Within PBE, K6ZnTe4 in P63mc is found to have a mean electron mass of 0.27 electron masses.

AlHf2VO8 in I-4 was studied in PBE, where its mean electron mass equals 2.83 electron masses.

AlBN₂ in R3m (-2% biaxial strain in the (0001) plane) was studied in WC, where its mean electron mass equals 0.42 electron masses.

Within PBEsol, Ga2S2Te in I41md (-3.6% biaxial strain in the (001) plane) (remark: doubtful) is found to have a mean electron mass of 0.34 electron masses.

Within r2SCAN+rVV10, SnGeSeTe in Pmc2₁ (-2% biaxial strain in the (100) plane) (remark: doubtful) is found to have a mean electron mass of 0.21 electron masses.

Cd7ZnSe8 in P3m1 was studied in PBE, where its mean electron mass equals 0.06 electron masses.

In₂Ga₃N₅ in C2 was studied in vdW-DF, where its mean electron mass equals 0.05 electron masses.

AlB₇N₈ in Imm2 (at 2 GPa) was studied in PBE+D3(BJ) (remark: doubtful), where its mean electron mass equals 0.75 electron masses.